Calculated properties

With HISS, we obtain for N on O's site near the interface of amorphous HfO2 on amorphous InGa3Zn2O8 (2.3 Å into the amorphous InGa3Zn2O8 from interface 1) (remark: one site in one model; includes a wider rearrangement of the stack; the same calculation in HSE06 missed its lab check) a (+1/0) charge transition level above the VBM of amorphous InGa3Zn2O8 of 2.67 eV.